First-principles data

At the SevenNet-0 (machine-learned potential) level, tetragonal Na2RbTeF in P4/mmm shows a G_VRH of 10.91 GPa, an E_VRH of 28.61 GPa, an elastic stiffness constant C11 of 43.39 GPa, an elastic stiffness constant C12 of 27.19 GPa, an elastic stiffness constant C13 of 9.48 GPa and an elastic stiffness constant C33 of 49.65 GPa.

At the PET-OMAD-S (machine-learned potential) level, cubic AgLuMg2 in F-43m shows a G_VRH of 19.74 GPa, an E_VRH of 52.83 GPa, an elastic stiffness constant C11 of 65.82 GPa, an elastic stiffness constant C12 of 48.74 GPa, an elastic stiffness constant C44 of 34.22 GPa and an isotropic Poisson ratio (VRH) of 0.338.

According to PET-OMAD-S (machine-learned potential), cubic Sn3AlPd2 in Pn-3m has a G_VRH of 23.49 GPa, an E_VRH of 64.81 GPa, a highest zone-center phonon frequency of the computed cell of 198.8 1/cm, an enthalpy of mixing ΔH_mix from the Fm-3m end members PdAl2 and PdSn2 of 23.27 meV/atom, an isotropic Poisson ratio (VRH) of 0.380 and a speed of sound (longitudinal, polycrystalline) of 3.911 km/s.

At the PET-MAD-S 1.6 (machine-learned potential) level, tetragonal GaBa2 in I4/mcm shows a G_VRH of 10.43 GPa, an E_VRH of 26.08 GPa, an elastic stiffness constant C11 of 31.87 GPa, an elastic stiffness constant C12 of 13.56 GPa, an elastic stiffness constant C13 of 7.76 GPa and an elastic stiffness constant C33 of 34.81 GPa.

At the SevenNet-l3i5+D3(BJ) (machine-learned potential) level, hexagonal SrLiSb in P63/mmc shows a G_VRH of 21.93 GPa, an E_VRH of 55.18 GPa, an elastic stiffness constant C11 of 77.53 GPa, an elastic stiffness constant C12 of 24.91 GPa, an elastic stiffness constant C13 of 27.54 GPa and an elastic stiffness constant C33 of 41.58 GPa.

According to PBEsol, tetragonal SnZnRuTi in I-4m2 has a G_VRH of 28.73 GPa, an E_VRH of 81.37 GPa, an elastic stiffness constant C11 of 223.1 GPa, an elastic stiffness constant C12 of 120.5 GPa, an elastic stiffness constant C13 of 146.5 GPa and an elastic stiffness constant C33 of 182.5 GPa.

According to PET-OMat-S (machine-learned potential), cubic TlRhNbLi in F-43m has a G_VRH of 51.75 GPa, an E_VRH of 137.0 GPa, an elastic stiffness constant C11 of 172.2 GPa, an elastic stiffness constant C12 of 108.0 GPa, an elastic stiffness constant C44 of 71.27 GPa and an isotropic Poisson ratio (VRH) of 0.324.

According to PET-MAD-S 1.6 (machine-learned potential), orthorhombic Hg3S2Se in Imm2 has a G_VRH of 12.86 GPa, an E_VRH of 35.60 GPa, an isotropic Poisson ratio (VRH) of 0.384, a speed of sound (longitudinal, polycrystalline) of 3.010 km/s, an aggregate shear-wave velocity VS of 1.305 km/s and an elastic Debye temperature θD of 145.7 K.

According to PET-OMat-S (machine-learned potential), cubic SnInCu in F-43m has a G_VRH of 18.84 GPa, an E_VRH of 51.35 GPa, an elastic stiffness constant C11 of 93.93 GPa, an elastic stiffness constant C12 of 46.83 GPa, an elastic stiffness constant C44 of 16.22 GPa and an isotropic Poisson ratio (VRH) of 0.363.

At the HSE06+D3(BJ) level, monoclinic Al2InSeS2 in C2/m shows a G_VRH of 16.63 GPa, an E_VRH of 42.46 GPa, a highest zone-center phonon frequency of the computed cell of 487.9 1/cm, an enthalpy of mixing ΔH_mix from the C2/m end members InAl2S3 and InAl2Se3 of -4.164 meV/atom and an isotropic Poisson ratio (VRH) of 0.276.

At the PET-OMAD-S (machine-learned potential) level, trigonal Ag2PdY3 in P-3m1 shows a G_VRH of 29.73 GPa, an E_VRH of 79.16 GPa, an elastic stiffness constant C11 of 120.6 GPa, an elastic stiffness constant C12 of 61.66 GPa, an elastic stiffness constant C13 of 53.17 GPa and an elastic stiffness constant C33 of 127.2 GPa.

According to PBEsol, orthorhombic PdHfGe in Pnma has a G_VRH of 85.51 GPa, an E_VRH of 220.5 GPa, a highest zone-center phonon frequency of the computed cell of 252.7 1/cm, an isotropic Poisson ratio (VRH) of 0.289, a speed of sound (longitudinal, polycrystalline) of 4.891 km/s and an aggregate shear-wave velocity VS of 2.662 km/s.

According to SevenNet-l3i5 (machine-learned potential), trigonal Zn6RuCa2 in P-3m1 has a G_VRH of 16.76 GPa, an E_VRH of 45.95 GPa, an elastic stiffness constant C11 of 81.15 GPa, an elastic stiffness constant C12 of 41.47 GPa, an elastic stiffness constant C13 of 51.05 GPa and an elastic stiffness constant C33 of 87.09 GPa.

At the PBEsol level, rhombohedral ordered In0.4Ga0.6Sb0.6As0.4 in R3m shows a G_VRH of 26.72 GPa, an E_VRH of 68.40 GPa, an elastic stiffness constant C11 of 89.65 GPa, an elastic stiffness constant C12 of 34.83 GPa, an elastic stiffness constant C13 of 28.87 GPa and an elastic stiffness constant C33 of 102.0 GPa.

At the SevenNet-l3i5 (machine-learned potential) level, tetragonal BiMn2 in P4/nmm (remark: not the ground state) shows a G_VRH of 36.47 GPa, an E_VRH of 82.29 GPa, an elastic stiffness constant C11 of 93.17 GPa, an elastic stiffness constant C12 of 25.78 GPa, an elastic stiffness constant C13 of 11.07 GPa and an elastic stiffness constant C33 of 61.03 GPa.

According to PET-MAD-S 1.6 (machine-learned potential), cubic YLaIn4 in F-43m has a G_VRH of 31.99 GPa, an E_VRH of 81.80 GPa, an elastic stiffness constant C11 of 112.9 GPa, an elastic stiffness constant C12 of 35.82 GPa, an elastic stiffness constant C44 of 28.25 GPa and an isotropic Poisson ratio (VRH) of 0.278.

According to SevenNet-0 (machine-learned potential), SrZn2O3 in Immm has a G_VRH of 47.94 GPa, an E_VRH of 126.3 GPa, an isotropic Poisson ratio (VRH) of 0.317, a speed of sound (longitudinal, polycrystalline) of 5.568 km/s, an aggregate shear-wave velocity VS of 2.880 km/s and an elastic Debye temperature θD of 410.8 K.

At the PBEsol level, trigonal Hg3Cd2ZnTe6 in P3m1 shows a G_VRH of 14.68 GPa, an E_VRH of 39.50 GPa, an elastic stiffness constant C11 of 65.36 GPa, an elastic stiffness constant C12 of 32.50 GPa, an elastic stiffness constant C13 of 28.82 GPa and an elastic stiffness constant C33 of 71.95 GPa.

At the PET-MAD-S 1.6 (machine-learned potential) level, tetragonal LaSi2Al2 in I4/mmm shows a G_VRH of 17.16 GPa, an E_VRH of 48.26 GPa, an elastic stiffness constant C11 of 109.2 GPa, an elastic stiffness constant C12 of 83.82 GPa, an elastic stiffness constant C13 of 70.10 GPa and an elastic stiffness constant C33 of 108.8 GPa.

According to PBEsol, orthorhombic Ag2BaP4 in Fddd has a G_VRH of 11.53 GPa, an E_VRH of 31.77 GPa, an isotropic Poisson ratio (VRH) of 0.378, a speed of sound (longitudinal, polycrystalline) of 3.361 km/s, an aggregate shear-wave velocity VS of 1.487 km/s and an elastic Debye temperature θD of 179.1 K.

According to optPBE-vdW, Sr2YAuO6 in Fm-3m has a G_VRH of 63.16 GPa, an E_VRH of 163.4 GPa, an elastic stiffness constant C11 of 287.3 GPa, an elastic stiffness constant C12 of 54.15 GPa and an elastic stiffness constant C44 of 40.83 GPa.

According to PET-OMat-S (machine-learned potential), Ta5Mo in Cmmm has a G_VRH of 38.35 GPa, an E_VRH of 108.0 GPa, a highest zone-center phonon frequency of the computed cell of 183.4 1/cm, an isotropic Poisson ratio (VRH) of 0.408, a speed of sound (longitudinal, polycrystalline) of 3.980 km/s and an aggregate shear-wave velocity VS of 1.569 km/s.

At the SevenNet-l3i5 (machine-learned potential) level, triclinic SnGaKSeS3 in P1 shows a G_VRH of 6.96 GPa, an E_VRH of 18.07 GPa, an isotropic Poisson ratio (VRH) of 0.299, a speed of sound (longitudinal, polycrystalline) of 2.781 km/s, an aggregate shear-wave velocity VS of 1.489 km/s and an elastic Debye temperature θD of 158.6 K.

At the PET-OMAD-S (machine-learned potential) level, cubic MgSr3O in Pm-3m shows a G_VRH of 15.45 GPa, an E_VRH of 40.73 GPa, an elastic stiffness constant C11 of 45.23 GPa, an elastic stiffness constant C12 of 33.26 GPa, an elastic stiffness constant C44 of 28.55 GPa and an isotropic Poisson ratio (VRH) of 0.318.

According to PET-OMAD-S+D3(BJ) (machine-learned potential), CdHg2ZnTe4 in Pm has a G_VRH of 13.68 GPa, an E_VRH of 37.40 GPa, a highest zone-center phonon frequency of the computed cell of 189.3 1/cm, an enthalpy of mixing ΔH_mix from the Pm end members Cd3ZnTe4 and Hg3ZnTe4 of 0.989 meV/atom, an isotropic Poisson ratio (VRH) of 0.367 and a speed of sound (longitudinal, polycrystalline) of 3.010 km/s.

According to MACE-MPA-0 (machine-learned potential), tetragonal Ni2TiCa in P4/mmm has a G_VRH of 35.40 GPa, an E_VRH of 92.63 GPa, an elastic stiffness constant C11 of 138.8 GPa, an elastic stiffness constant C12 of 60.67 GPa, an elastic stiffness constant C13 of 45.81 GPa and an elastic stiffness constant C33 of 143.7 GPa.

At the MACE-MPA-0+D3(BJ) (machine-learned potential) level, triclinic CdZn3Mg2O6 in P1 shows a G_VRH of 36.10 GPa, an E_VRH of 98.48 GPa, a highest zone-center phonon frequency of the computed cell of 543.0 1/cm, an enthalpy of mixing ΔH_mix from the Cc end members MgZn2O3 and MgCd2O3 of 10.31 meV/atom, an isotropic Poisson ratio (VRH) of 0.364 and a speed of sound (longitudinal, polycrystalline) of 5.843 km/s.

At the PET-MAD-S 1.6 (machine-learned potential) level, orthorhombic CuK2Cl in Cmcm shows a G_VRH of 11.17 GPa, an E_VRH of 27.01 GPa, an isotropic Poisson ratio (VRH) of 0.209, a speed of sound (longitudinal, polycrystalline) of 3.624 km/s, an aggregate shear-wave velocity VS of 2.198 km/s and an elastic Debye temperature θD of 228.2 K.

According to PBEsol, LuScSi2O7 in C2 has a G_VRH of 67.89 GPa, an E_VRH of 178.1 GPa, a highest zone-center phonon frequency of the computed cell of 1087 1/cm, an enthalpy of mixing ΔH_mix from the C2/m end members Sc2Si2O7 and Lu2Si2O7 of 0.720 meV/atom, an isotropic Poisson ratio (VRH) of 0.312 and a speed of sound (longitudinal, polycrystalline) of 7.123 km/s.

According to PET-OMAD-S (machine-learned potential), cubic CdSr2H6 in Fm-3m has a G_VRH of 25.02 GPa, an E_VRH of 61.99 GPa, an elastic stiffness constant C11 of 69.51 GPa, an elastic stiffness constant C12 of 24.55 GPa, an elastic stiffness constant C44 of 26.87 GPa and an isotropic Poisson ratio (VRH) of 0.239.

According to PET-OMat-S (machine-learned potential), tetragonal CoTi4P in I422 has a G_VRH of 46.21 GPa, an E_VRH of 124.5 GPa, an elastic stiffness constant C11 of 193.2 GPa, an elastic stiffness constant C12 of 122.2 GPa, an elastic stiffness constant C13 of 103.4 GPa and an elastic stiffness constant C33 of 182.7 GPa.

According to PET-OMAD-S (machine-learned potential), Rb3AuSeS in R3c has a G_VRH of 7.39 GPa, an E_VRH of 19.40 GPa, an elastic stiffness constant C11 of 26.41 GPa, an elastic stiffness constant C12 of 12.95 GPa, an elastic stiffness constant C13 of 11.49 GPa and an elastic stiffness constant C33 of 30.85 GPa.